{"compound": "Cu adatom (single) on Cu(100), top layer Cu_3Pd in composition", "method": "transition-state theory on r2SCAN+rVV10", "remark": "not checked against measurements; the added element's arrangement is assumed; the prefactor is assumed, and may be tenfold off", "per-path rate constant for adatom exchange with a surface atom at 25 °C [s⁻¹]": 0.0017, "per-path rate constant for adatom exchange with a surface atom at 100 °C [s⁻¹]": 2.1, "per-path rate constant for adatom exchange with a surface atom at 250 °C [s⁻¹]": 6800, "per-path rate constant for adatom exchange with a surface atom at 400 °C [s⁻¹]": 600000}